r2SCAN+D3(BJ) gives La6SiC2I6 in C2/m (remark: doubtful) a hole mass (harmonic mean over directions) of 2.233 m_e.